Calculated properties

PBEsol gives MgH2 in Pa-3 a total energy with respect to the rutile-type structure of 17.72 meV/atom.